Calculated properties

orthorhombic intermetallic Pd2Cu3Au [No. 65]
functional: r2SCAN
nearest-neighbour Pd–Cu distance: 2.59 angstrom
nearest-neighbour Cu–Au distance: 2.63 angstrom

PdS6Br2 [P-1]
functional: r2SCAN+rVV10
effective mass m_n* for electrons 17° away from [1−10]: 0.52 mₑ
effective mass m_n* for electrons 12° away from [01−1]: 4.9 mₑ
effective mass m_n* for electrons 25° away from [101]: 13 mₑ

cubic intermetallic Fe15Ir [No. 221]
functional: r2SCAN
computed band gap with SOC: 0.00 eV

tetragonal sodium thallium titanium fluoride (NaTl2TiF6) [No. 139]
functional: r2SCAN+U
m_n* parallel to the (001) plane: 0.66 mₑ
electron m* (∥ c): 0.29 mₑ